Computed values

At the SCAN level, Te (C2/m, #12) shows a DOS within ~0.4 eV of E_F of 0.516 states/eV per atom.